First-principles data

rev-vdW-DF2 predicts that Ge3O8Sn5 (space group Cm) (at 0.5 GPa) has a unit-cell edge length a of 4.939 angstrom, a unit-cell parameter b of 4.607 angstrom, a unit cell dimension c of 23.25 angstrom, a theoretical density of 5.898 g/cm3, a mean nearest-neighbour distance of 2.068 angstrom and a shortest center-to-vertex distance in the O coordination polyhedron of 1.935 angstrom.
PBE+D3(BJ) gives GaIn3Se4 (space group P3m1) (+2% uniaxial deformation along [11-20]) a unit-cell edge length a of 3.967 angstrom, a unit cell dimension c of 16.52 angstrom, a theoretical density of 5.319 g/cm3, a mean nearest-neighbour distance of 2.616 angstrom, a shortest center-to-vertex distance in the In coordination polyhedron of 2.628 angstrom and a maximum distance from In to its first-shell neighbors of 2.791 angstrom.
rVV10 predicts that MoNbSe4 (space group Pmma) (at 2 GPa) has a unit-cell edge length a of 12.64 angstrom, a unit-cell parameter b of 3.404 angstrom, a unit cell dimension c of 5.905 angstrom, a theoretical density of 6.599 g/cm3, a mean nearest-neighbour distance of 2.582 angstrom and an average nearest-neighbor distance at the 3-coordinate Se site of 2.592 angstrom.
DFT (PBE) gives ScInGaN3 (space group P3m1) (+2.25% uniaxial strain along [1-100]) a unit-cell edge length a of 3.479 angstrom, a unit cell dimension c of 8.319 angstrom, a theoretical density of 5.254 g/cm3, a mean nearest-neighbour distance of 2.051 angstrom, a shortest center-to-vertex distance in the In coordination polyhedron of 2.144 angstrom and a maximum distance from In to its first-shell neighbors of 2.194 angstrom.